Simulation summary

We ran BLYP on AgCuIn5Sn (P4mm) (superlattice with 1/1 periodicity) and found that its mean density of states in a window of roughly ±0.4 eV centred on EF is 0.474 states/eV per atom.

We ran r2SCAN on GaIrRe6 (P4/mmm) (superlattice with 1/1 periodicity) and found that its mean density of states in a window of roughly ±0.4 eV centred on EF is 0.919 states/eV per atom.

When CoCuNi2 (P3m1) is calculated with PBE, the mean density of states in a window of roughly ±0.4 eV centred on EF is 1.131 states/eV per atom, the degree of spin polarisation around EF is -63.84 % and the highest spin magnetic moment among all atomic sites is 1.734 μB.

When Au2PdPt (P-6m2) (superlattice with 3/3 periodicity) is calculated with LDA (remark: doubtful), the mean density of states in a window of roughly ±0.4 eV centred on EF is 0.644 states/eV per atom.

We ran LDA on C2CrFe (P-6m2) and found that its mean density of states in a window of roughly ±0.4 eV centred on EF is 0.765 states/eV per atom, its degree of spin polarisation around EF is 10.44 % and its highest spin magnetic moment among all atomic sites is 1.114 μB.

When AlAsGaN (P3m1) is calculated with AM05, the mean density of states in a window of roughly ±0.4 eV centred on EF is 0.144 states/eV per atom.

When Nb2Mo2W2IrPt (P1) (4 + 4 superlattice) is calculated with LDA, the mean density of states in a window of roughly ±0.4 eV centred on EF is 0.980 states/eV per atom.

When ordered Sn0.5Ge0.5 (R-3m) is calculated with SCAN, the mean density of states in a window of roughly ±0.4 eV centred on EF is 0.175 states/eV per atom.

We ran PBEsol on Ir4Pd3Au3 (Pmmn) (2 + 2 superlattice) and found that its mean density of states in a window of roughly ±0.4 eV centred on EF is 1.257 states/eV per atom.

We ran PBE on CNTaTi (P3m1) and found that its mean density of states in a window of roughly ±0.4 eV centred on EF is 0.431 states/eV per atom.

When Ta2CN (P-62m) (1 + 1 superlattice) is calculated with PBEsol, the mean density of states in a window of roughly ±0.4 eV centred on EF is 0.341 states/eV per atom.

When Ba2O6SnTa (P4/mmm) is calculated with PBEsol, the mean density of states in a window of roughly ±0.4 eV centred on EF is 0.174 states/eV per atom.

We ran PBE on Al4TiW (F-43m) and found that its mean density of states in a window of roughly ±0.4 eV centred on EF is 0.714 states/eV per atom.

We ran r2SCAN on 6R-TaS2 (R3m) and found that its mean density of states in a window of roughly ±0.4 eV centred on EF is 0.494 states/eV per atom.

We ran LDA on Sn2Si2CGe3 (Pmm2) and found that its mean density of states in a window of roughly ±0.4 eV centred on EF is 0.137 states/eV per atom.

We ran AM05 on N2TaZr (C2/m) and found that its mean density of states in a window of roughly ±0.4 eV centred on EF is 0.325 states/eV per atom.